First-principles data

a Si vacancy with added 4 H near the interface of nitrided SiO2 on 4H-SiC(11-20), 2.2 Å into the 4H-SiC from interface 1 | hybrid DFT (HSE06) (remark: one site in one model; the defect moves or rebonds away from this site; not checked against measurements) | binding energy of 4 H relative to free atoms (positive = bound), in charge state +2 before and after 12.31 eV | binding energy (positive if bound) relative to 4 free H atoms (Fermi level at the VBM of 4H-SiC) 12.87 eV